Formula, Space group, Case, Functional, Remark, Substitution energy [eV]
PtTe, R-3m, "I dopant on a Te site (ITe), sublattice concentration 1/26", optB86b-vdW, doubtful: it includes the strain energy of another functional's geometry, 0.1
La₃Pd₄Ge₄, C2/m, "Bi dopant on a Ge site (BiGe) (5-fold site), sublattice concentration 1/12", PET-OMat-S (machine-learned potential), -, 0.7
RhPd4Zn5, P4/mmm, "Cd substituting for Zn (site 1 of 3), 1 in 20", vdW-DF3-opt1, doubtful: it includes the strain energy of another functional's geometry, 0.6
Ti3Se5, P-1, "I substituting for Se (site 3 of 5), 1 in 20", DFT (PBEsol), -, 0.7
HfTiGe, P31m, "Ta dopant on a Hf site (TaHf), sublattice concentration 1/9", r2SCAN meta-GGA, -, 0.6
half-Heusler MgNiSb, F-43m, "Ag dopant on a Mg site (AgMg), sublattice concentration 1/8", DFT (PBEsol), -, 1.2
ZrTiPd₂Cu₂Al₂, P-4m2, "Sc dopant on a Ti site (ScTi), sublattice concentration 1/4", r2SCAN meta-GGA, -, -0.5
Zr₃SiN, Cmcm, "Ge dopant on a Si site (GeSi), sublattice concentration 1/6", SevenNet-l3i5 (machine-learned potential), -, 0.1
gamma′-TaCo₃, -, "Sn dopant on a Co site (SnCo), sublattice concentration 1/24", MACE-MPA-0 (machine-learned potential), -, 1.8
PtCu3, Pm-3m, "Co substituting for Pt, 1 in 8", r2SCAN meta-GGA, -, 1.1
Ba₂HfSe₄, P2₁/m, "Ta dopant on a Hf site (TaHf), sublattice concentration 1/4", r2SCAN+rVV10, -, 2.4
AgGa₃As₂Se₂, P-4m2, "In dopant on a Ga site (InGa) (next to 2 As and 2 Se), sublattice concentration 1/12", SCAN+rVV10, doubtful: it includes the strain energy of another functional's geometry, 0.1
Pt2SSe2Te, Pm, "Sb substituting for Te (site 2 of 2), 1 in 4", r2SCAN+D3(BJ), -, 0.0
Ca₂LaSe₃, P-3m1, "S dopant on a Se site (SSe) (next to 3 Ca and 3 La), sublattice concentration 1/12", mBEEF, doubtful: it includes the strain energy of another functional's geometry, -0.4
TaMo₃S₆Se₂, P-6m2, "P dopant on a S site (PS) (site 3 of 3), sublattice concentration 1/18", DFT-LDA, doubtful: it includes the strain energy of another functional's geometry, 1.7
hexagonal WN, P-6m2, "Cr dopant on a W site (CrW), sublattice concentration 1/18", r2SCAN meta-GGA, -, -1.9